AgMgGaTe3 in Cc, wavelength: 213, thickness: 1200, diameter: 40, bias: 3, gap: HSE06, bands: semilocal
functional: HSE06, with r2SCAN's spin-orbit correction
computed band gap energy E_g of the photodiode material: 1.43 eV